Sc2In3AlN6 (space group Cm), -2.4% biaxial strain in the (001) plane; GGA-PBE; mean electron effective mass: 0.18 m_e
SnO₂ (space group P6₃/mmc); revTPSS; computed smallest direct gap: 1.769 eV; vs experiment: SnO2 (rutile, P42/mnm): band gap = 3.7 eV
simple cubic Sb; AM05; mean Fermi velocity: 16.21 10⁵ m/s; shear modulus (Hill average): 23.63 GPa; Young's modulus (Hill average): 63.07 GPa; elastic constant C11: 156.4 GPa; elastic constant C12: 16.97 GPa; elastic constant C44: 9.08 GPa; vs experiment: Sb (R-3m): shear modulus = 19.6 GPa (291 K), Young's modulus = 77.9 GPa (298 K)
Ge3Si (space group R3m), +2.4% shear strain between [0001] and [11-20]; revTPSS; energy relative to the unstrained cell: 1.863 meV/atom; shear stress: 1.113 GPa
Na₂BiSbO₆ (space group R3); r²SCAN (remark: doubtful); hole mass (harmonic mean over directions): 5.937 m_e
W₃MoSe₈ (space group Pmm2); PBE+D3(BJ); longest distance from Se to its first shell of neighbours: 2.536 Å
Ga₃InBi₄ (space group Cm); GGA-PBE; mean distance from the Bi site to its 4 nearest neighbours: 2.838 Å
BaSrHfZrO6 (space group Pmmm); GGA-PBEsol; lattice constant a: 4.142 Å; lattice constant b: 5.860 Å; lattice constant c: 5.863 Å; density: 6.893 g/cm³; mean distance to the nearest neighbour: 2.236 Å; shortest distance from Hf to its first shell of neighbours: 2.062 Å
Na₂O (space group Pn3̄m), under 2 GPa pressure; BLYP; computed smallest direct gap: 0.856 eV
FeCo₃ (space group Pmmm), uniaxial strain ε = -2% along [010]; EAM (force field); energy relative to the unstrained cell: 0.808 meV/atom; uniaxial stress, positive in tension: -0.956 GPa
Li₂ZnSnS₄ (space group I4̄); vdW-DF-cx; hole mass (harmonic mean over directions): 0.555 m_e
CoPt₃Si₈ (space group R3̄m); BLYP; density of states within about 0.4 eV of the Fermi level: 0.194 states/eV per atom
Hg2Zn2S3Te (space group P3m1); r²SCAN; computed band gap: 0.00 eV
VMoCl4 (space group P2/m); DFT-LDA; density of states within about 0.2 eV of the Fermi level: 0.533 states/eV per atom; spin polarisation near the Fermi level: 40.42 %; largest spin moment on one atom: 1.551 μB
H₂MnO₂, 2D sheet; GGA-PBEsol; ionization energy: 1.72 eV
Al₂PSb (space group R3m); r²SCAN; computed smallest direct gap: 0.884 eV